Q: What does PBEsol on rescaled r2SCAN geometries (VASP) give for V_P at the (111) CTB (coherent twin boundary) in BP in F-43m (rotation-type twin, total supercell charge +1) (remark: not checked against measurements; uncertain by about 0.005 eV from the potential step across the fault)?
A: The dopant segregation energy at the site closest to the fault plane, taken from the side of the polar fault with the lower dopant energy, negative values meaning segregation is favored is 0.165 eV and the dopant segregation energy at the most favorable site near the fault, taken from the side of the polar fault with the lower dopant energy, negative values meaning segregation is favored is 0.016 eV.

Task: estimate the HSE06 on r2SCAN geometries (VASP) result for interstitial Cu at the quadruple Shockley stacking fault (4,4) on (0001) in SiC in P63mc (4H polytype, Zhdanov numbers counted towards the Si face, charge +1) (remark: not checked against measurements; uncertain by about 0.01 eV from the potential step across the fault).
Answer: guest–fault segregation energy from the favourable side of the polar fault, lowest site near its centre, negative if bound 0.051 eV

Q: What does HSE06 on r2SCAN geometries (VASP) give for Sb on Al's site at the intrinsic stacking fault on (111) in AlSb in F-43m (charge 0) (remark: not checked against measurements)?
A: The segregation energy at the site closest to the fault plane (negative = bound) is -0.174 eV.

Q: What does r2SCAN give for interstitial N at the I2 stacking fault on (0001) in Hf in P63/mmc (remark: not checked against measurements)?
A: The minimum segregation energy over the fault sites (E_seg < 0 when bound) is -0.005 eV.